Simulation summary

With PBE+D3(BJ), we obtain for the CsCl-type CsH(110) surface (Pm-3m) (thickness t = 5.4 Å) an ionization potential of 2.80 eV.